First-principles data

[SevenNet-0 (machine-learned potential)] tetragonal ZnCoRhTa (No. 119): wavenumber of the lowest-lying optical phonon at the Brillouin zone centre (negative if imaginary) = 96.46 1/cm
[HSE06+D3(BJ)] orthorhombic C₂H₂N₂S₂ (No. 61), at 4.5 GPa: wavenumber of the lowest-lying optical phonon at the Brillouin zone centre (negative if imaginary) = 44.83 1/cm